{"formula": "cinnabar-type HgO", "case": "Ge_{Hg} defect, on 1 of 12 sublattice sites", "xc": "MS-B86bl", "remark": "doubtful: it includes the strain energy of another functional's geometry", "ΔE_sub [eV]": -1.84}
{"formula": "InAl4P2As3", "sg": "Cm", "case": "(010) surface, 6.0 Å film", "xc": "r²SCAN+D3(BJ)", "ionisation energy [eV]": 5.65}
{"formula": "Co1 Na2 O4 Sn1", "sg": "P2/m, no. 10", "xc": "SCAN+rVV10", "maximum local spin moment [Bohr magnetons]": 2.666}
{"formula": "Ba1 Cu2 Si2 Sr1 (112̄0) surface", "sg": "P3̄m1, no. 164", "case": "4.1 Å slab", "xc": "r²SCAN", "near-Fermi-level density of states (DOS, window half-width ≈ 0.2 eV) [states/eV per atom]": 0.842}
{"formula": "In3 Pd2", "sg": "P3̄m1, no. 164", "xc": "SG4", "near-Fermi-level density of states (DOS, window half-width ≈ 0.4 eV) [states/eV per atom]": 0.283}
{"formula": "B3 Ru2", "sg": "P6₃/mmc, no. 194", "case": "Pd_{Ru} defect, 25% Pd substitution", "xc": "r²SCAN", "a [Å]": 2.943, "lattice parameter c [Å]": 12.78, "mean distance between the dopant and its 7 nearest neighbours [Å]": 2.255, "per-atom volume change ΔV/V0 [%]": 2.462}
{"formula": "HfVO4", "sg": "Pmmm", "case": "(100) surface, 7.7 Å film", "xc": "GGA-PBEsol", "net magnetization [Bohr magnetons per atom]": 0.17}
{"formula": "Ga2 Ir1 Sc1", "sg": "P2₁/m, no. 11", "xc": "GGA-PBEsol", "formation energy from the elements [eV per atom]": -0.74}